Calculated properties

[harmonic transition-state theory on optB88-vdW//rev-vdW-DF2] the reaction CH3CCH* → CH3CC* + H* on Al-terminated Al3Ti(110) (remark: the same calculation in rev-vdW-DF2 missed its lab check on barriers): decadic logarithm of the forward rate coefficient in s⁻¹ at 200 °C = 5.2, decadic logarithm of the forward rate coefficient in s⁻¹ at 300 °C = 6.8, decadic logarithm of the forward rate coefficient in s⁻¹ at 400 °C = 7.9, base-10 logarithm of the per-site reverse rate constant in s⁻¹ at 300 °C and unit coverages = 10.2, log10 of the reaction probability per gas-surface collision at 300 °C = 0.0